Compound  Symmetry  System  Functional  Remark  Result
Mg3Ga2O6  R3m  -2.4% biaxial strain in the (0001) plane  GGA-PBEsol  -  lowest zone-center optical phonon frequency (negative if imaginary) 58.46 1/cm; ε_∞ (isotropic average) 3.579; static refractive index n(0) averaged over directions 1.892; birefringence (n_e − n_o) -0.038
tetragonal Hf₂GaSb₃  #115  at 3 GPa  GGA-PBEsol  -  lowest zone-center optical phonon frequency (negative if imaginary) 82.11 1/cm
rhombohedral Ga₄Al₃PAs₆  #160  -  r²SCAN  -  lowest zone-center optical phonon frequency (negative if imaginary) 38.92 1/cm
trigonal B₂NP  #156  (101̄0) plane strained biaxially by +3%  GGA-PBEsol  -  lowest zone-center optical phonon frequency (negative if imaginary) 276.8 1/cm
tetragonal ZrCr₅Ga₂  #115  -  GGA-PBEsol  -  lowest zone-center optical phonon frequency (negative if imaginary) 125.1 1/cm
Zr3FeRh2  P4/mmm  -  GGA-PBEsol  -  lowest zone-center optical phonon frequency (negative if imaginary) 64.42 1/cm
orthorhombic WO₂Cl₂  #26  (100) plane strained biaxially by -3%  DFT-LDA  -  lowest zone-center optical phonon frequency (negative if imaginary) -59.60 1/cm
hexagonal Ta₂InC  #194  -  r²SCAN  -  lowest zone-center optical phonon frequency (negative if imaginary) 54.23 1/cm
AuSn2  R-3m  -  PET-OMat-S (machine-learned potential)  doubtful: this method may have relaxed the cell to another structure than the given one  lowest zone-center optical phonon frequency (negative if imaginary) 90.52 1/cm
monoclinic Cd₂MnI₅Cl  #8  -  r²SCAN+rVV10  -  lowest zone-center optical phonon frequency (negative if imaginary) 38.05 1/cm
monoclinic LuScGe₂O₇  #5  -  r²SCAN  -  lowest zone-center optical phonon frequency (negative if imaginary) 82.23 1/cm; ε_∞ (isotropic average) 3.480; static refractive index n(0) averaged over directions 1.865
hexagonal CdScAu₂Si₂  #187  -  HSE  -  lowest zone-center optical phonon frequency (negative if imaginary) 78.47 1/cm